Computed values

Q: What does DFT (r2SCAN) give for the (100) face of Ba4NaSb3O12 (Im-3m) (terminated by a half layer of Ba4O2 over O)?
A: The surface energy γ is 1.14 J m⁻².

Q: What does DFT (r2SCAN) give for the (20-1) face of Mg2CaF6 (C2/m) (terminated by F over Mg)?
A: The surface energy γ is 0.60 J m⁻².

Q: What does DFT (r2SCAN) give for the (010) surface of BiSc2IrO8 (Cmmm) (ending in 2 O over BiSc2IrO4)?
A: The surface energy γ is 0.74 J m⁻².

Task: estimate the DFT (r2SCAN) result for the (001) face of Sc3GeS2 (Immm) (terminated by ScS over ScGe).
Answer: surface energy γ 1.14 J m⁻²